Computed values

| crystal | space group | functional | magnetization M [μB per atom] |
|---|---|---|---|
| MgSe | P42/mnm | DFT (r2SCAN) | 0.0 |
| Bi3Ga5O12 | Pm, no. 6 | DFT (r2SCAN) | 0.0 |
| Na2Ba7Si2S7 | P31m | DFT (r2SCAN) | 0.0 |
| LiNbO3-type LiUO3 | - | DFT (r2SCAN) | 0.0 |